First-principles data

## AlSBr in C2/m, no. 12
LDA results
remark: doubtful: it includes the strain energy of another functional's geometry
relative energy vs. the P21/m polymorph: -11.00 meV atom⁻¹